Computed values

Task: estimate the r²SCAN with half a core hole result for the O atom (of those within 4 Å) whose 1s level changes most at an O vacancy (charge +2) in amorphous In-Zn mixed oxide with a molar In-to-Zn ratio of 1:1 (remark: such values missed their lab check; a learned potential made the glass; some sites aren't minima in HSE06; some sites include a lasting rearrangement of the glass).
Answer: E_centroid (O K-edge XAS, 528–548 eV, 1 eV broadening, calibrated to expt. ZnO peak, avg. of the 9 sites bonded to 2 In + 2 Zn) 538.37 eV, site-averaged O K-edge XANES centroid for O coordinated by 3 In (4 sites, range 528–548 eV, broadening 1 eV, aligned to the experimental ZnO peak) 538.24 eV, E_centroid (O K-edge XAS, 528–548 eV, 1 eV broadening, calibrated to expt. ZnO peak, avg. of the 8 sites bonded to 3 In + 1 Zn) 538.22 eV, E_centroid (O K-edge XAS, 528–548 eV, 1 eV broadening, calibrated to expt. ZnO peak, avg. of the 6 sites bonded to 1 In + 3 Zn) 538.73 eV, mean change in the oxygen K-edge X-ray absorption onset energy of the same atom on introducing the defect (32 sites) -0.19 eV and O K-edge absorption onset shift relative to the same atom without the defect, minimum over 32 sites -1.11 eV